r2SCAN+rVV10 gives the reaction Si-Si + HBr → Si-Br + H-Si of one molecule with one Si-Si bond in hydrogenated a-Si containing 10 atomic percent hydrogen (represented by H12Si108) (at one 2.33 Å bond picked for a low transition state, with the attacked Si bonded to 4 Si, and the leaving Si to 4 Si at angles of 89°, 111° and 134° to the bond, in the product) (remark: a learned potential made the glass; other bonds change too; the attacked bond doesn't fully break) an attacked silicon to leaving silicon distance of 2.82 Å, a distance between the attacked Si and the Br of the molecule of 2.46 Å, a d(Br_molecule–H_transferred) of 2.66 Å and a Si(leaving)–H(transferred) distance of 1.55 Å.